| formula | symmetry | system | theory | remark | result |
|---|---|---|---|---|---|
| O vacancy with Mg in place of Hf beside it near the interface of amorphous HfO2 on amorphous SiO2 | - | 1.2 angstroms inside the HfO2 (amorphous) from interface 1 | r2SCAN meta-GGA | one site in one model; the glass itself may hold the carrier; a nearby site is lower; a lower state of another sort isn't counted; the same calculation in HSE06 missed its lab check | thermodynamic transition level ε(0/-2) relative to the valence band maximum of amorphous HfO2 4.12 eV |
| monoclinic HfO2 | - | O_i–Zr_Hf, charge +1, spin 1/2, about C1 symmetry, nucleus: O with 1 O at 1.37 Å, 2 Hf at 2.17 to 2.34 Å and 1 Zr at 2.29 Å, 1.37 Å from the atom with the most spin | r2SCAN on HSE06 geometries | this charge is never the stable one; in a test radical the isotropic part was over 25% off the all-electron value | Fermi contact hyperfine coupling a_iso of ¹⁷O -23.6 MHz; ¹⁷O anisotropic HFCC A_aniso (A∥ = A_iso + 2A_aniso) -28.5 MHz |
| β-Ga2O3 | C2/m | Li on Ga's site next to Sn on Ga's site, charge 0, spin 1/2, on the Ga site with 6 O at a mean 2.00 Å and the Ga site with 6 O at a mean 2.00 Å, about C1 symmetry, nucleus: O with 2 Ga at 1.90 to 2.05 Å and 1 Li at 2.15 Å, with the most spin | r2SCAN on HSE06 geometries | - | eQV_zz/h at the ¹⁷O nucleus -12.1 MHz; spin density integrated over the atom's Voronoi cell 0.787 electrons |
| pristine Ir(111) | - | ordered monolayer of the phosphonic acid C6H7O3P (R-PO(OH)2 → RPO3H* + ½ H2, R = phenyl), grafting density 5.24 molecules/nm², 2 per simulation cell | rev-vdW-DF2 | this kind of calculation missed its lab check | SAM thickness (uncoated surface's top atom to molecules' top atom, H atoms excluded) 7.3 Å |
| bare W(110) | - | C atom (bonded to 2 H, N and C; one of 3 alike) of intact adsorbed Hf(NEtMe)4, coverage 0.67 per nm² | RPBE ΔSCF on r2SCAN+rVV10 geometries | its lab check passed, but had no case like this | C 1s binding energy (referenced to the Fermi level, calibrated to one measured line) 285.58 eV |
| amorphous multicomponent oxide with In, Ga and Zn cations in a mole ratio of 5:1:6 | - | O atom (neighbours Ga at 1.86 Å (which has 4 O), In at 2.13 Å (4 O), In at 2.19 Å (5 O); 1.49 Å from the defect) at an O vacancy (charge +2; the missing O was bonded to 2 In and 1 Ga; nearest metals Ga at 1.8 Å, In at 2.4 Å, In at 2.6 Å, Zn at 3.2 Å and In at 3.5 Å), broadening of 1 eV, energy axis shifted so the ZnO peak matches experiment | r2SCAN with half a core hole | not checked against measurements; a learned potential made the glass | σ_peak (O K-edge absorption, 1st of 2 peaks) 1.28 Mb; peak absorption cross section at the oxygen K edge (2nd peak out of 2) 0.47 Mb |
| CH3 adsorbed on Si-terminated PtSi(011) (axes b < a < c) precovered with 15.8 Si per nm² | - | cell cross-section 1.58 nm^2 | rev-vdW-DF2 | this method missed its lab check on clean surfaces; the surface itself rearranges; the layer rearranges into a lower form than its reference; the search may have missed a lower arrangement of the layer | adsorption energy, with more negative values meaning stronger binding -2.97 eV; change in adsorption energy relative to the clean surface (positive = weaker binding) 0.05 eV |
| bixbyite Y2O3 | - | Sn_Y defect, charge 0, spin 1/2, on the Y site with 6 O at a mean 2.28 Å, about S6 symmetry, nucleus: Sn with 6 O at 2.27 to 2.28 Å, part of the defect and with the most spin | HSE06 hybrid DFT | this charge is never the stable one; the isotropic part lacks core polarization | smallest-magnitude ¹¹⁹Sn A-tensor principal component -23358 MHz; A(¹¹⁹Sn) principal value (middle in magnitude) -23358 MHz; principal ¹¹⁹Sn hyperfine coupling constant of largest magnitude -23381 MHz |
| amorphous In-Ga-O with In:Ga = 1:2 | - | O atom (bonded to 4 In; 3.46 Å from the defect) at an O vacancy holding one H (charge -1; as H on metal; the missing O was bonded to 2 In and 2 Ga; nearest metals In at 1.8 Å, Ga at 2.0 Å, In at 2.1 Å, Ga at 2.5 Å and Ga at 3.7 Å) | LAK on r2SCAN geometries | such values missed their lab check; a learned potential made the glass; metals trap two of the electrons, and in HSE06 such forms are almost never as stable as charge +1 | ¹⁷O quadrupole coupling constant (C_Q) -3.17 MHz |
| the fourth transition state in the aqueous cleavage of the Ta-O bond of TaO(OH)2-OTaO(OH)2 (a cluster model of Ta2O5) by H3PO4 | - | 4 further explicit waters, etchant at 1 mol/L, a path on which the metal first binds the new group; at this point: Ta-O breaks | ωB97M-V/SMD//B3LYP-D4 | - | Wiberg bond order (WBO) of the tantalum–oxygen bond to the leaving group 0.05; IAO charge on the central Ta atom 1.94 e; intrinsic atomic orbital (IAO) charge of the departing oxygen -0.81 e |
| Al | Fm-3m | Re randomly substituted for Al, 12.0 defects per 100 lattice sites | r2SCAN on PBEsol geometries | - | approx. Al share of PDOS(EF) 38 %; approx. Re share of PDOS(EF) 62 % |
| normal spinel MgAl2O4 | - | K_Mg defect | r2SCAN with HSE06 band edges | a further charge may be stable; this method missed its lab check | most positive stable charge state 0.00 e; lowest stable charge state -1 e |
| alpha-Al2O3 | R-3c | Au_Al defect, charge -1, spin 1/2, about C1 symmetry, nucleus: Al with 6 O at 1.84 to 2.01 Å, 2.86 Å from the atom with the most spin | HSE06 hybrid DFT | the isotropic part lacks core polarization | isotropic ²⁷Al HFCC -6.00 MHz; ²⁷Al anisotropic hyperfine constant b (A∥ = a + 2b) 0.50 MHz |
| amorphous In-Ga-O with In:Ga = 1:1 | - | O atom (bonded to 3 Ga; 2.45 Å from the defect) at interstitial H (charge -1; as H on metal; nearest metals Ga at 1.7 Å, In at 1.8 Å, Ga at 2.7 Å, In at 3.1 Å and Ga at 3.3 Å) | r2SCAN meta-GGA | such values missed their lab check; a learned potential made the glass; usually not the lowest form at this charge; includes a lasting rearrangement of the glass | ¹⁷O quadrupole coupling constant (C_Q) 4.94 MHz; EFG tensor asymmetry 0.40 |
| amorphous multicomponent oxide with In, Ga and Zn cations in a mole ratio of 1:3:6 | - | O atom (bonded to 2 Ga and 1 Zn; 3.06 Å from the defect) at interstitial H (charge -1; as H on metal; nearest metals Zn at 1.7 Å, Zn at 1.9 Å, Zn at 2.0 Å, Zn at 3.1 Å and Zn at 3.4 Å) | HSE06 on r2SCAN geometries | such values missed their lab check; a learned potential made the glass; usually not the lowest form at this charge; includes a lasting rearrangement of the glass | ¹⁷O quadrupole coupling constant (C_Q) 4.87 MHz |
| α-cristobalite SiO2(101) with 4.9 single silanols per nm² | - | etch step (*O)3Si(SH) + H2O(g) → (*O)2Si(OH)(SH) + *OH (H2O breaking the Si-O back bond), 1.63 nm² cell | transition-state theory on HSE06-D3(BJ)//r2SCAN+rVV10 with a CCSD(T) cluster correction | r2SCAN+rVV10 missed its lab check on barriers | common logarithm of the rate coefficient in s⁻¹ for crossing the barrier from the adsorbed state at 25 °C -22.8; common logarithm of the rate coefficient in s⁻¹ for crossing the barrier from the adsorbed state at 250 °C -7.8; common logarithm of the rate coefficient in s⁻¹ for crossing the barrier from the adsorbed state at 600 °C 0.1 |
| CH2CHCC on the mixed aluminum/ruthenium-terminated RuAl (110) surface | - | - | RPBE//rev-vdW-DF2 | the same calculation in rev-vdW-DF2 missed its lab check | ΔEf [CH4(g)/H2(g) reference] 5.58 eV |
| uncoated ZrN(100) substrate | - | ordered monolayer of the carboxylic acid C9H18O2 (R-COOH → RCOO* + ½ H2, R = octyl), grafting density 3.18 molecules/nm², 1 per simulation cell | rev-vdW-DF2 | not checked against measurements | ΔE_rxn per molecule (vs uncoated surface + gas, negative if favourable) -3.47 eV; area-normalized reaction energy with respect to the uncoated substrate and the vapor (negative values favorable) -11.0 eV/nm²; bare-substrate work function 2.73 eV |
| tetragonal SrTiO3 | - | Au_Ti defect, charge 0, spin 1/2, about C1 symmetry, nucleus: Ti with 6 O at 1.83 to 2.02 Å, 3.95 Å from the atom with the most spin | r2SCAN on HSE06 geometries | not checked against measurements; this charge is never the stable one; some of the distortion may be the host's own | ⁴⁷Ti QCC -18.9 MHz |
| N2O* → NO* + N* on Rh(111) at an hfac precoverage of 1.3 nm⁻² | - | 1.57 nm² cell, hfac: hexafluoroacetylacetonate | harmonic transition-state theory on RPBE//rev-vdW-DF2 | the reactant is unbound in this method, so this means little | decadic logarithm of the forward rate coefficient in s⁻¹ at 200 °C 9.2; decadic logarithm of the forward rate coefficient in s⁻¹ at 300 °C 9.8; decadic logarithm of the forward rate coefficient in s⁻¹ at 400 °C 10.2 |
| interstitial O near the interface of amorphous Hf0.5Zr0.5O2 on amorphous SiO2 | - | 5.8 Å into the amorphous Hf0.5Zr0.5O2 from interface 2, bonded to 2 O at charge +2, bonded to 1 Hf + 2 Zr at charge -2 | r2SCAN meta-GGA | one site in one model; shallow levels aren't counted; the defect moves or rebonds away from this site; its depth differs with its charge | stable charge state at the a-Hf0.5Zr0.5O2 VBM 2 e; stable charge state at the CBM of amorphous Hf0.5Zr0.5O2 -2 e |
| bare β-Si3N4 (0001) surface | - | C atom (in C12H9Co2O6; bonded to O and Co; C-O 1.23 Å, C-Co 1.66 Å) of reacted dicobalt hexacarbonyl tert-butylacetylene (split into C12H9Co2O6 (on N and Si) and H (on N)), surface coverage 0.67 nm⁻² | r2SCAN ΔSCF on r2SCAN+rVV10 geometries | its lab check passed, but had no case like this; the surface is metastable, as it has a lower form; other products may be lower; less sure, as electrons probably drifted into a level that the hole pulls down | C 1s BE (vs. E_vac of the adsorbate-free surface, one-point calibration to experiment) 291.86 eV |
| gaseous GeMe3(OPh) | - | name: trimethyl(phenoxy)germane | binary-encounter-Bethe (BEB) theory on G0W0 levels//ωB97X-D3(BJ) | not checked against measurements | total electron-impact ionization cross section Q_ion(10 eV) 0.470 Å²; total electron-impact ionization cross section Q_ion(12 eV) 1.60 Å²; total electron-impact ionization cross section Q_ion(15 eV) 4.44 Å²; total electron-impact ionization cross section Q_ion(20 eV) 10.9 Å²; total electron-impact ionization cross section Q_ion(30 eV) 20.1 Å²; total electron-impact ionization cross section Q_ion(50 eV) 27.5 Å² |
| monoclinic ZrO2, space group P21/c, with Ga on 9.38% and V on 9.38% of cation sites | - | σ = 0, single SQS configuration, Zr26Ga3V3O64 | HSE06 on r2SCAN+rVV10 geometries | not checked against measurements; the polar phase is strongly distorted | energy relative to the polar o-phase (Pca2_1) -52.9 meV per formula unit |